| Crystal | Space group | System | Functional | Theoretical Eg^dir [eV] |
|---|---|---|---|---|
| CuSnSbSe3 | P21/m | (110) surface, 10.7 Å film | HISS | 1.502 |